Computed values

* Cd1 Se4 Sn1 Tl2 (I-42m, no. 121): r²SCAN+rVV10 zz component of the Tl electric-field-gradient tensor in its principal axis system -5.31 ×10²¹ V/m², (Vxx − Vyy)/Vzz at the Tl site 0.22, zz component of the Cd electric-field-gradient tensor in its principal axis system -4.63 ×10²¹ V/m², (Vxx − Vyy)/Vzz at the Cd site 0.00, zz component of the Sn electric-field-gradient tensor in its principal axis system -1.83 ×10²¹ V/m², (Vxx − Vyy)/Vzz at the Sn site 0.00